First-principles data

rev-vdW-DF2 gives the breakup of surface-bound HN(CH3)2 into an adsorbed N(CH3)2 fragment and one hydrogen adatom on the scandium/silicon-terminated (010) face of ScSi (c the shortest axis, b the longest) a N-H distance in the transition state (breaking bond) of 1.52 Å, a magnitude of the transition state's imaginary frequency (rigid slab) of 1023 cm-1, a net Bader charge on the adsorbate in the transition state of -0.71 e and a zero-point correction to the forward barrier of -0.24 eV.

r²SCAN on r²SCAN+rVV10 geometries gives a surface Ta atom (bonded to 10 Ta, and to As of the adsorbate; level with the adsorbate-free surface's top heavy atom) beside reacted AsH3 (split into As (on Ta) and 3 × H (on Ta)) on clean Ta(110) surface (coverage 0.81 per nm²) (remark: other products may be lower) a Bader charge of Ta (ground state) of 0.14 e and a Bader charge of Ta (with the core hole, counting its charge) of -0.60 e.

r²SCAN with a full core hole predicts that an O atom (neighbours Ga at 1.86 Å (which has 4 O), Zn at 1.95 Å (4 O), Zn at 1.97 Å (4 O), In at 2.32 Å (6 O)) in amorphous indium gallium zinc oxide with an atomic ratio of In:Ga:Zn = 1:3:2 (defect-free, quenched sample 7, 1 eV broadening, energy scale calibrated to ZnO's measured peak) (remark: not checked against measurements; a learned potential made the glass) has a peak cross-section of the O K-edge absorption (1st of 3 peaks) of 1.38 Mb, a peak cross-section of the O K-edge absorption (2nd of 3 peaks) of 0.95 Mb and a peak cross-section of the O K-edge absorption (3rd of 3 peaks) of 0.44 Mb.

r²SCAN+rVV10 gives the removal of one surface atom as Co(g) on CoSi2(111) (Si/Co/Si trilayer termination) + 8.2 I/nm² (adsorbed on the bare surface) (1.10 nm² cell) (remark: not checked against measurements; an upper bound) a removal energy (at the easiest site found, with any ligands taken from the surface) of 6.56 eV.

harmonic transition-state theory on r²SCAN+rVV10//rev-vdW-DF2 predicts that TiCl4* → TiCl3* + Cl* on Si-terminated C54-TiSi2(111) with preadsorbed CH3 at 8.8 nm⁻² (1.36 nm² cell) (remark: the same calculation in rev-vdW-DF2 missed its lab check on clean surfaces' barriers; the surface itself rearranges; an adsorbed state may be short-lived; may include a further rebuilding of the surface; may be too fast, as any rise to the separated fragments isn't counted) has a log10 of the forward rate constant in s⁻¹ (200 °C) of -3.0, a log10 of the forward rate constant in s⁻¹ (300 °C) of -0.3 and a log10 of the forward rate constant in s⁻¹ (400 °C) of 1.5.

HSE06 gives Br migration by the interstitial mechanism in ZrSiO4 (I41/amd) (path: the lowest for long-range travel along one line, charge +1) (remark: not checked against measurements) a migration barrier of 0.25 eV.

optB88-vdW//rev-vdW-DF2 gives the elementary step *SiH3I → *SiH2I + *H on the Ni/Si-terminated (010) facet of NiSi in the cell setting with b < a < c (remark: the same calculation in rev-vdW-DF2 missed its lab check; it probably has a faster way to split) an activation barrier from the adsorbed reactant of 0.07 eV and an energy of the transition state relative to the gas-phase reactant of -0.96 eV.

DD-PBE0 on HSE06 geometries predicts that a Hg_Si center in 4H-silicon carbide (4H polytype, charge +1, spin 3/2, on the hexagonal site of Si, about C3v symmetry, nucleus: Si with 4 C at 1.88 to 1.89 Å, 3.36 Å from the atom with the most spin, mean of 3 alike) has a net spin on the atom (in its Voronoi cell) of -0.001 electrons.

r²SCAN predicts that wurtzite ZnO with Be on 8.33% of the cation sites ((0001) film at +3% biaxial strain, one quasi-random Zn44Be4O48 cell, single domain) (remark: not checked against measurements) has a piezoelectric constant e33 of 1.73 C/m², a piezoelectric constant e31 of -0.37 C/m², a piezoelectric constant e15 of -0.35 C/m² and a piezoelectric constant e31,f of a clamped film of -1.39 C/m².

r²SCAN + harmonic transition-state theory predicts that B interstitial migration in Ti2AlN (P63/mmc, No. 194) (in the slowest direction, along [001]) (remark: not checked against measurements) has a log10 of the diffusivity in m²/s (100 °C) of -74.0, a log10 of the diffusivity in m²/s (400 °C) of -43.4, a log10 of the diffusivity in m²/s (800 °C) of -29.3, an activation energy of diffusion (Arrhenius slope at 400 °C) of 5.07 eV and a log10 of the diffusion prefactor D0 in m²/s (400 °C) of -5.5.

RPBE//r²SCAN+rVV10 predicts that the reaction Ni* + 2 HCl(g) + PMe3(g) → Ni vacancy holding 2 H + NiCl2(PMe3)(g) at a top Ni atom (originally bonded to 5 O) on clean NiO(100) (1.38 nm² cell) (remark: not checked against measurements; a structure isn't fully relaxed; another spin state is close in energy) has an overall reaction energy per atom removed of -1.45 eV.

harmonic transition-state theory on optB88-vdW//rev-vdW-DF2 predicts that HF* dissociation to F* and H* on the Ir(100) surface (remark: the same calculation in rev-vdW-DF2 missed its lab check on barriers) has a log10 of the forward rate constant in s⁻¹ (200 °C) of 7.0, a log10 of the forward rate constant in s⁻¹ (300 °C) of 7.6, a log10 of the forward rate constant in s⁻¹ (400 °C) of 8.0, a log10 of the backward rate constant in s⁻¹ (300 °C, per site at unit coverages) of 5.6 and a log10 of the reaction probability per collision from the gas (300 °C) of -3.5.

DD-r²SCAN gives Zr_Sc-Mg_Sc in cubic scandium oxide (Ia-3, No. 206) (in its lowest form at each charge) (remark: the pair may not be bound; not checked against measurements) a transition level above valence band (0/-2) of 6.05 eV, a pressure coefficient of the transition level's height above the valence band (0/-2) of 17 meV/GPa and a pressure coefficient of the transition level's depth below the conduction band (0/-2) of -9 meV/GPa.

ωB97M-V/SMD//B3LYP-D4 predicts that the aqueous cleavage of the Si-O bond of Si(OH)2-O in the ring Si(OH)2O(SiH2O)2 (a cluster model of strained SiO2) by HF2⁻ with NH4⁺ (3 further explicit waters, etchant at 1 mol/L, its parts already together, associative path) (remark: this method missed its lab check) has a gas-phase electronic part of the Gibbs energy barrier at 25 °C of -21.9 kJ/mol, a continuum solvation part of the Gibbs energy barrier at 25 °C of 4.5 kJ/mol, a zero-point part of the Gibbs energy barrier at 25 °C of 12.9 kJ/mol, a thermal enthalpy part of the Gibbs energy barrier at 25 °C of -4.8 kJ/mol and an entropic (-TΔS) part of the Gibbs energy barrier at 25 °C of 64.1 kJ/mol.

r²SCAN+rVV10 predicts that the band of the symmetric C-H stretch of CH3 bonded to C (2 modes per cell) at the reacting site before the step O-AlMe(OiPr)* + H2O → O-Al(OH)(OiPr)* + CH4 (earlier: AlMe2(OiPr) monomer binds at O-H and loses Me as CH4) on amorphous InGaZnO4 with 6.9 OH/nm² (1.2 nm² cell) (remark: not checked against measurements; one small patch, and a learned potential made the glass) has an infrared intensity (per cell, field normal to the surface) of 5.5 km/mol.

ωB97X-D3(BJ) gives the oxidative addition RhCl(CO)(g) + Cl2(g) → RhCl3(CO)(g) (remark: spin-contaminated) a transition-state entropy at 298 K and 1 bar (relative to the separated reactants, singlet path) of -131.8 J/(mol K) and a zero-point contribution to the transition-state enthalpy (relative to the separated reactants, singlet path) of 2.1 kJ/mol.

G0W0@ωB97X-D3(BJ)//ωB97X-D3(BJ) predicts that gaseous PH(SiH3) (name: hydrido(silyl)phosphorus) (remark: not checked against measurements) has a binding energy of occupied level 7 (counted from the highest, with levels of like energy grouped) of 13.4 eV, a binding energy of occupied level 8 (counted from the highest, with levels of like energy grouped) of 17.5 eV, a binding energy of occupied level 9 (counted from the highest, with levels of like energy grouped) of 19.9 eV and a binding energy of occupied level 10 (counted from the highest, with levels of like energy grouped) of 20.5 eV.

DD-RSH-CAM + a hydrogenic model with r²SCAN's band mass predicts that a Zn_Ga center in luzonite Ga3AlAs4 (P-43m, No. 215) (an ordered alloy) (remark: this method missed its lab check) has a transition level above valence band (0/-1) of 0.04 eV and a transition level below conduction band (0/-1) of 1.85 eV.

RPBE//r²SCAN+rVV10 gives the reaction H2O(g) → O(surface) + H2(g) on initially clean Pd(111) after adsorption of 3.8 O atoms per nm² (0.79 nm² cell) (remark: r2SCAN+rVV10 missed its lab check; its electronic state is in doubt; r2SCAN+rVV10's magnetism here may be an artefact) a mean reaction energy (from zero up to this coverage) of 1.49 eV.

r²SCAN+rVV10 predicts that a surface Si atom (bonded to 3 N, and to C of the adsorbate; 0.2 Å below the adsorbate-free surface's top heavy atom) beside intact adsorbed hexafluorobutadiene on clean β-Si3N4(0001) surface (coverage 0.67 per nm²) (remark: the surface is metastable, as it has a lower form; at best metastable, as a reacted form is lower) has a shortest bond length Si-N of 1.63 Å, a longest bond length Si-N of 1.82 Å and a bond length Si-C (to the adsorbate) of 1.96 Å.

ωB97M-V/SMD//B3LYP-D4 gives Ge–Ge bond scission in the Ge model cluster GeH2(GeH3)–GeH3 by F⁻(aq) (no further explicit waters, etchant at 1 mol/L, direct path with no adduct) (remark: this method missed its lab check; with so few waters the separated reactants lie too high, so the etchant seems too reactive) an electronic energy of the reactant complex relative to the separated reactants of -3.7 kJ/mol and an electronic energy of the product complex relative to the separated reactants of 37.5 kJ/mol.

r²SCAN+rVV10//rev-vdW-DF2 predicts that adsorbed RuF5 on Ru(0001) with preadsorbed NH at 7.9 per nm² (1.02 nm² cell) (remark: the same calculation in rev-vdW-DF2 missed its lab check on clean surfaces; the layer rearranges into a higher form than its reference, and a lower one may exist) has an adsorption energy (negative if bound) of -4.81 eV and a change in adsorption energy from the clean surface (positive if weaker) of 0.10 eV.

HSE06-D3(BJ)//r²SCAN+rVV10 predicts that the ligand transfer F* + AlCl(CH3)2 → CH3* + AlFCl(CH3), which hands CH3 to a top Al atom (originally bonded to 3 O and 3 F; already with 1 CH3 in place of as many F) on (0001) surface of fluorinated α-Al2O3, 15.3 F atoms/nm² (1.37 nm² cell) (remark: not checked against measurements; a surface atom is also pulled from its site; other bonds change too; the product has a lower form) has a reaction energy (from the separated reactants to the separated products) of 1.83 eV and a desorption energy of the gaseous product of 1.43 eV.

ωB97X-D3(BJ) predicts that the product complex of the gas-phase protolysis Al(CH3CH(CH3)O)(CH3)2 + CH3CH2OH → Al(CH3CH2O)(CH3)2 + CH3CH(CH3)OH (singlet) has a H-O distance (bond that the reaction forms) of 0.97 Å and a H-O Mayer bond order (bond that the reaction forms) of 0.91.